With r2SCAN, we obtain for an O atom (bonded to 2 In and 1 Ga; 3.96 Å from the defect) at an O vacancy holding one H (charge +1; as H on metal; the missing O was bonded to 2 In and 2 Ga; nearest metals Ga at 1.9 Å, Ga at 2.4 Å, In at 2.4 Å, In at 2.8 Å and In at 3.4 Å) in a-InGaZnO (In:Ga:Zn = 2:3:1) (remark: not checked against measurements; a learned potential made the glass; without the cell's charged background, about 0.2 eV higher per unit of positive charge; with the core hole its sign may differ) an O 1s XPS binding energy shift (initial-state approximation) referenced to the mean of all O sites in the defect-free film of 0.22 eV and an O 1s binding energy shift without final-state effects, relative to the same atom in the absence of the defect of 0.19 eV.
Calculations on an O atom (bonded to 3 In and 1 Zn; 3.87 Å from the defect) at an O vacancy (charge 0; the missing O was bonded to 4 In; nearest metals In at 1.9 Å, In at 2.3 Å, In at 2.6 Å, In at 2.6 Å and In at 2.8 Å) in amorphous In-Ga-Zn oxide (In:Ga:Zn = 3:1:1) with r2SCAN (remark: not checked against measurements; a learned potential made the glass; it may ionize in a larger cell; with the core hole its sign may differ) yield an O 1s XPS binding energy shift (initial-state approximation) referenced to the mean of all O sites in the defect-free film of 0.22 eV and an O 1s binding energy shift without final-state effects, relative to the same atom in the absence of the defect of 0.13 eV.
Calculations on an O atom (bonded to 1 In and 2 Ga; 3.13 Å from the defect) at interstitial H (charge +1; as a hydroxyl; nearest metals Ga at 2.5 Å, Ga at 2.6 Å, In at 2.8 Å, Ga at 2.8 Å and Ga at 2.8 Å) in a-In-Ga-O (cation ratio In:Ga = 1:5) with r2SCAN (remark: not checked against measurements; a learned potential made the glass; includes a lasting rearrangement of the glass; without the cell's charged background, about 0.2 eV higher per unit of positive charge; with the core hole its sign may differ) yield an O 1s XPS binding energy shift (initial-state approximation) referenced to the mean of all O sites in the defect-free film of 0.42 eV and an O 1s binding energy shift without final-state effects, relative to the same atom in the absence of the defect of -0.03 eV.
With r2SCAN, we obtain for an O atom (bonded to 2 Ga and 1 Zn; 2.74 Å from the defect) at interstitial H (charge -1; as a hydroxyl; nearest metals Zn at 2.4 Å, Zn at 2.5 Å, Ga at 2.6 Å, Ga at 2.7 Å and Zn at 2.7 Å) in amorphous Ga-Zn oxide (Ga:Zn = 1:1) (remark: not checked against measurements; a learned potential made the glass; metals trap two of the electrons; includes a lasting rearrangement of the glass; without the cell's charged background, about 0.2 eV higher per unit of positive charge; with the core hole its sign may differ) an O 1s XPS binding energy shift (initial-state approximation) referenced to the mean of all O sites in the defect-free film of -0.12 eV and an O 1s binding energy shift without final-state effects, relative to the same atom in the absence of the defect of -0.02 eV.
Calculations on an O atom (bonded to 2 Ga and 1 Zn; 3.99 Å from the defect) at interstitial H (charge -1; as H on metal; nearest metals Ga at 1.6 Å, Zn at 1.9 Å, Ga at 3.0 Å, Ga at 3.3 Å and Ga at 3.6 Å) in amorphous Ga-Zn oxide (Ga:Zn = 2:1) with r2SCAN (remark: not checked against measurements; a learned potential made the glass; usually not the lowest form at this charge; includes a lasting rearrangement of the glass; without the cell's charged background, about 0.2 eV higher per unit of positive charge; with the core hole its sign may differ) yield an O 1s XPS binding energy shift (initial-state approximation) referenced to the mean of all O sites in the defect-free film of 0.01 eV and an O 1s binding energy shift without final-state effects, relative to the same atom in the absence of the defect of 0.00 eV.
With r2SCAN, we obtain for an O atom (bonded to 3 In; 2.83 Å from the defect) at an O vacancy (charge +2; the missing O was bonded to 2 In and 1 Ga; nearest metals In at 2.5 Å, Ga at 2.6 Å, In at 2.6 Å, In at 3.2 Å and In at 3.5 Å) in a-InGaZnO (In:Ga:Zn = 4:1:1) (remark: not checked against measurements; a learned potential made the glass; without the cell's charged background, about 0.2 eV higher per unit of positive charge; with the core hole its sign may differ) an O 1s XPS binding energy shift (initial-state approximation) referenced to the mean of all O sites in the defect-free film of -0.35 eV and an O 1s binding energy shift without final-state effects, relative to the same atom in the absence of the defect of -0.10 eV.
With r2SCAN, we obtain for an O atom (bonded to 2 In, 1 Ga and 1 Zn; to 1 In, 1 Ga and 1 Zn without the defect; 2.43 Å from the defect) at an O vacancy holding one H (charge -1; as H on metal; the missing O was bonded to 3 Ga; nearest metals Ga at 1.7 Å, Ga at 2.0 Å, Ga at 2.2 Å, Ga at 3.0 Å and Zn at 3.3 Å) in amorphous InGaZnO4 (cooled at 3 K/ps) (remark: not checked against measurements; a learned potential made the glass; metals trap two of the electrons, and in HSE06 such forms are almost never as stable as charge +1; without the cell's charged background, about 0.2 eV higher per unit of positive charge; with the core hole its sign may differ) an O 1s XPS binding energy shift (initial-state approximation) referenced to the mean of all O sites in the defect-free film of 0.23 eV and an O 1s binding energy shift without final-state effects, relative to the same atom in the absence of the defect of 0.05 eV.
With r2SCAN, we obtain for an O atom (neighbours Ga at 1.89 Å (which has 4 O), Ga at 1.89 Å (3 O), In at 2.18 Å (5 O); 2.8 Å from the defect) at interstitial H (charge -1; as H on metal; nearest metals Ga at 1.6 Å, Ga at 2.2 Å, Ga at 2.6 Å, In at 2.8 Å and Ga at 3.1 Å) in a-In-Ga-O (cation ratio In:Ga = 1:2) (remark: not checked against measurements; a learned potential made the glass; usually not the lowest form at this charge; without the cell's charged background, about 0.2 eV higher per unit of positive charge; with the core hole its sign may differ) an O 1s XPS binding energy shift (initial-state approximation) referenced to the mean of all O sites in the defect-free film of 0.02 eV and an O 1s binding energy shift without final-state effects, relative to the same atom in the absence of the defect of 0.29 eV.
With r2SCAN, we obtain for an O atom (bonded to 2 Ga and 1 Zn; to 2 Ga and 2 Zn without the defect; 2.55 Å from the defect) at interstitial H (charge +1; as a hydroxyl; nearest metals Ga at 2.5 Å, Zn at 2.6 Å, Zn at 2.7 Å, Ga at 2.8 Å and Zn at 3.0 Å) in a-Ga-Zn-O (cation ratio Ga:Zn = 1:2) (remark: not checked against measurements; a learned potential made the glass; includes a lasting rearrangement of the glass; without the cell's charged background, about 0.2 eV higher per unit of positive charge; with the core hole its sign may differ) an O 1s XPS binding energy shift (initial-state approximation) referenced to the mean of all O sites in the defect-free film of -0.07 eV and an O 1s binding energy shift without final-state effects, relative to the same atom in the absence of the defect of -0.14 eV.
With r2SCAN, we obtain for an O atom (bonded to 3 Ga; 2.37 Å from the defect) at interstitial H (charge -1; as H on metal; nearest metals Ga at 1.5 Å, Ga at 2.4 Å, Ga at 2.6 Å, Ga at 3.0 Å and Ga at 3.1 Å) in amorphous Ga-Zn oxide (Ga:Zn = 5:1) (remark: not checked against measurements; a learned potential made the glass; usually not the lowest form at this charge; without the cell's charged background, about 0.2 eV higher per unit of positive charge; with the core hole its sign may differ) an O 1s XPS binding energy shift (initial-state approximation) referenced to the mean of all O sites in the defect-free film of 0.46 eV and an O 1s binding energy shift without final-state effects, relative to the same atom in the absence of the defect of -0.25 eV.
With r2SCAN, we obtain for an O atom (bonded to 4 Zn; 3.92 Å from the defect) at interstitial H (charge -1; as a hydroxyl; nearest metals Zn at 2.4 Å, Zn at 2.7 Å, Zn at 2.7 Å, In at 2.8 Å and In at 2.9 Å) in a-In-Zn-O (cation ratio In:Zn = 1:3) (remark: not checked against measurements; a learned potential made the glass; it may ionize in a larger cell; metals trap two of the electrons, and in HSE06 such forms are almost never as stable as charge +1; includes a lasting rearrangement of the glass; without the cell's charged background, about 0.2 eV higher per unit of positive charge; with the core hole its sign may differ) an O 1s XPS binding energy shift (initial-state approximation) referenced to the mean of all O sites in the defect-free film of -0.25 eV and an O 1s binding energy shift without final-state effects, relative to the same atom in the absence of the defect of -0.10 eV.
Calculations on an O atom (bonded to 2 In and 2 Ga; 3.63 Å from the defect) at an O vacancy holding one H (charge -1; as H on metal; the missing O was bonded to 2 In and 1 Ga; nearest metals Ga at 1.5 Å, In at 2.0 Å, In at 2.6 Å, In at 3.2 Å and Ga at 3.2 Å) in amorphous In-Ga oxide (In:Ga = 2:1) with r2SCAN (remark: not checked against measurements; a learned potential made the glass; it may ionize in a larger cell; metals trap two of the electrons, and in HSE06 such forms are almost never as stable as charge +1; without the cell's charged background, about 0.2 eV higher per unit of positive charge; with the core hole its sign may differ) yield an O 1s XPS binding energy shift (initial-state approximation) referenced to the mean of all O sites in the defect-free film of 0.16 eV and an O 1s binding energy shift without final-state effects, relative to the same atom in the absence of the defect of -0.23 eV.
Calculations on an O atom (bonded to 2 In and 2 Ga; 3.65 Å from the defect) at interstitial H (charge +1; as a hydroxyl; nearest metals Ga at 2.4 Å, Ga at 2.4 Å, Ga at 2.7 Å, In at 3.1 Å and Ga at 3.1 Å) in a-InGaZnO (In:Ga:Zn = 1:4:1) with r2SCAN (remark: not checked against measurements; a learned potential made the glass; without the cell's charged background, about 0.2 eV higher per unit of positive charge; with the core hole its sign may differ) yield an O 1s XPS binding energy shift (initial-state approximation) referenced to the mean of all O sites in the defect-free film of 0.21 eV and an O 1s binding energy shift without final-state effects, relative to the same atom in the absence of the defect of 0.58 eV.
With r2SCAN, we obtain for an O atom (bonded to 2 In and 2 Zn; 2.72 Å from the defect) at interstitial H (charge -1; as H on metal; nearest metals Zn at 1.9 Å, In at 2.0 Å, Zn at 2.1 Å, Zn at 2.8 Å and In at 3.3 Å) in a-In-Zn-O (cation ratio In:Zn = 2:1) (remark: not checked against measurements; a learned potential made the glass; usually not the lowest form at this charge; without the cell's charged background, about 0.2 eV higher per unit of positive charge; with the core hole its sign may differ) an O 1s XPS binding energy shift (initial-state approximation) referenced to the mean of all O sites in the defect-free film of -0.24 eV and an O 1s binding energy shift without final-state effects, relative to the same atom in the absence of the defect of -0.18 eV.
Calculations on an O atom (bonded to 4 In; 3.18 Å from the defect) at interstitial H (charge -1; as a hydroxyl; nearest metals In at 2.3 Å, In at 2.7 Å, In at 2.7 Å, In at 2.8 Å and In at 3.1 Å) in amorphous In2O3 with r2SCAN (remark: not checked against measurements; a learned potential made the glass; it may ionize in a larger cell; metals trap two of the electrons, and in HSE06 such forms are almost never as stable as charge +1; includes a lasting rearrangement of the glass; without the cell's charged background, about 0.2 eV higher per unit of positive charge; with the core hole its sign may differ) yield an O 1s XPS binding energy shift (initial-state approximation) referenced to the mean of all O sites in the defect-free film of -0.22 eV and an O 1s binding energy shift without final-state effects, relative to the same atom in the absence of the defect of -0.03 eV.
Calculations on an O atom (bonded to 2 In and 2 Zn; 3.22 Å from the defect) at an O vacancy with one H 2.6 Å away (charge -1; as H on metal; the missing O was bonded to 2 In and 2 Zn; the metals nearest to the vacant site are In at 1.6 Å, In at 1.9 Å, Zn at 2.6 Å, Zn at 2.7 Å and Zn at 2.9 Å) in amorphous In-Ga-Zn oxide (In:Ga:Zn = 5:1:6) with r2SCAN (remark: not checked against measurements; a learned potential made the glass; it may ionize in a larger cell; metals trap two of the electrons, and in HSE06 such forms are almost never as stable as charge +1; without the cell's charged background, about 0.2 eV higher per unit of positive charge; with the core hole its sign may differ) yield an O 1s XPS binding energy shift (initial-state approximation) referenced to the mean of all O sites in the defect-free film of -0.02 eV and an O 1s binding energy shift without final-state effects, relative to the same atom in the absence of the defect of 0.03 eV.
Calculations on an O atom (bonded to 4 Zn; 2.93 Å from the defect) at an O vacancy (charge +2; the missing O was bonded to 4 Zn; nearest metals Zn at 1.9 Å, Zn at 1.9 Å, Zn at 2.1 Å, Zn at 2.3 Å and Zn at 3.4 Å) in amorphous In-Zn oxide (In:Zn = 1:5) with r2SCAN (remark: not checked against measurements; a learned potential made the glass; includes a lasting rearrangement of the glass; without the cell's charged background, about 0.2 eV higher per unit of positive charge; with the core hole its sign may differ) yield an O 1s XPS binding energy shift (initial-state approximation) referenced to the mean of all O sites in the defect-free film of 0.48 eV and an O 1s binding energy shift without final-state effects, relative to the same atom in the absence of the defect of 0.11 eV.
With r2SCAN, we obtain for an O atom (bonded to 1 In and 3 Zn; 2.91 Å from the defect) at an O vacancy (charge +2; the missing O was bonded to 3 In and 1 Zn; nearest metals In at 2.2 Å, Zn at 2.2 Å, In at 2.5 Å, In at 2.5 Å and Zn at 3.2 Å) in a-In-Zn-O (cation ratio In:Zn = 1:2) (remark: not checked against measurements; a learned potential made the glass; includes a lasting rearrangement of the glass; without the cell's charged background, about 0.2 eV higher per unit of positive charge; with the core hole its sign may differ) an O 1s XPS binding energy shift (initial-state approximation) referenced to the mean of all O sites in the defect-free film of 0.23 eV and an O 1s binding energy shift without final-state effects, relative to the same atom in the absence of the defect of 0.40 eV.
Calculations on an O atom (bonded to 1 In and 3 Zn; 2.95 Å from the defect) at an O vacancy (charge +2; the missing O was bonded to 4 Zn; nearest metals Zn at 2.1 Å, Zn at 2.6 Å, Zn at 2.8 Å, Zn at 2.9 Å and Ga at 3.5 Å) in a-InGaZnO (In:Ga:Zn = 1:3:6) with r2SCAN (remark: not checked against measurements; a learned potential made the glass; without the cell's charged background, about 0.2 eV higher per unit of positive charge; with the core hole its sign may differ) yield an O 1s XPS binding energy shift (initial-state approximation) referenced to the mean of all O sites in the defect-free film of -0.21 eV and an O 1s binding energy shift without final-state effects, relative to the same atom in the absence of the defect of 0.28 eV.
With r2SCAN, we obtain for an O atom (bonded to 4 In; 2.86 Å from the defect) at an O vacancy holding two H (charge 0; as two H on metals; the missing O was bonded to 3 In and 1 Zn; nearest metals Zn at 1.9 Å, In at 2.1 Å, In at 2.2 Å, In at 2.8 Å and In at 3.0 Å) in amorphous In-Zn oxide (In:Zn = 1:1) (remark: not checked against measurements; a learned potential made the glass; with the core hole its sign may differ) an O 1s XPS binding energy shift (initial-state approximation) referenced to the mean of all O sites in the defect-free film of 0.54 eV and an O 1s binding energy shift without final-state effects, relative to the same atom in the absence of the defect of 0.16 eV.
With r2SCAN, we obtain for an O atom (bonded to 1 Ga and 3 Zn; 2.89 Å from the defect) at an O vacancy with one H 2.3 Å away (charge -1; as H on metal; the missing O was bonded to 1 Ga and 3 Zn; the metals nearest to the vacant site are Zn at 1.3 Å, Ga at 1.5 Å, Zn at 2.0 Å, Zn at 2.4 Å and Zn at 3.5 Å) in a-Ga-Zn-O (cation ratio Ga:Zn = 1:5) (remark: not checked against measurements; a learned potential made the glass; metals trap two of the electrons, and in HSE06 such forms are almost never as stable as charge +1; without the cell's charged background, about 0.2 eV higher per unit of positive charge; with the core hole its sign may differ) an O 1s XPS binding energy shift (initial-state approximation) referenced to the mean of all O sites in the defect-free film of -0.49 eV and an O 1s binding energy shift without final-state effects, relative to the same atom in the absence of the defect of -0.21 eV.
Calculations on an O atom (bonded to 1 In, 1 Ga and 2 Zn; 3.71 Å from the defect) at an O vacancy (charge 0; the missing O was bonded to 3 In and 1 Zn; nearest metals Zn at 1.7 Å, In at 2.0 Å, In at 2.2 Å, In at 2.8 Å and Zn at 3.0 Å) in amorphous In-Ga-Zn oxide (In:Ga:Zn = 5:1:3) with r2SCAN (remark: not checked against measurements; a learned potential made the glass; it may ionize in a larger cell; with the core hole its sign may differ) yield an O 1s XPS binding energy shift (initial-state approximation) referenced to the mean of all O sites in the defect-free film of 0.25 eV and an O 1s binding energy shift without final-state effects, relative to the same atom in the absence of the defect of -0.08 eV.
Calculations on an O atom (bonded to 2 In and 1 Zn; to 3 In and 1 Zn without the defect; 3.00 Å from the defect) at interstitial H (charge +1; as a hydroxyl; nearest metals In at 2.6 Å, In at 2.6 Å, Zn at 2.7 Å, In at 2.8 Å and In at 3.3 Å) in a-InGaZnO (In:Ga:Zn = 10:1:1) with r2SCAN (remark: not checked against measurements; a learned potential made the glass; without the cell's charged background, about 0.2 eV higher per unit of positive charge; with the core hole its sign may differ) yield an O 1s XPS binding energy shift (initial-state approximation) referenced to the mean of all O sites in the defect-free film of 0.01 eV and an O 1s binding energy shift without final-state effects, relative to the same atom in the absence of the defect of -0.45 eV.
With r2SCAN, we obtain for an O atom (bonded to 2 In and 1 Zn; 3.07 Å from the defect) at an O vacancy (charge 0; the missing O was bonded to 3 In; nearest metals In at 1.6 Å, In at 1.9 Å, In at 2.1 Å, In at 3.6 Å and In at 3.6 Å) in a-In-Zn-O (cation ratio In:Zn = 5:1) (remark: not checked against measurements; a learned potential made the glass; with the core hole its sign may differ) an O 1s XPS binding energy shift (initial-state approximation) referenced to the mean of all O sites in the defect-free film of -0.31 eV and an O 1s binding energy shift without final-state effects, relative to the same atom in the absence of the defect of 0.15 eV.
Calculations on an O atom (bonded to 3 Ga; 2.83 Å from the defect) at an O vacancy (charge +2; the missing O was bonded to 3 Ga; nearest metals Ga at 2.2 Å, Ga at 2.5 Å, Ga at 2.5 Å, Ga at 3.0 Å and Ga at 3.6 Å) in a-Ga2O3 with r2SCAN (remark: not checked against measurements; a learned potential made the glass; without the cell's charged background, about 0.2 eV higher per unit of positive charge; with the core hole its sign may differ) yield an O 1s XPS binding energy shift (initial-state approximation) referenced to the mean of all O sites in the defect-free film of -0.08 eV and an O 1s binding energy shift without final-state effects, relative to the same atom in the absence of the defect of 0.07 eV.